1. HfZrCo2Sb2 (P-4m2): r²SCAN with the gap of HSE06, with independent particles 365 nm k value of the film 3.33, n_film(365 nm) 4.04